According to GGA-PBEsol, InBPSb (space group R3m) (-1.5% biaxial strain in the (0001) plane) has a theoretical bandgap energy of 0.22 eV.
According to HSE, cuprite Cu2O has a theoretical bandgap energy of 2.06 eV. Experimentally, Cu2O (Pn-3m) has a band gap of 2.17 eV (cubic, 298 K).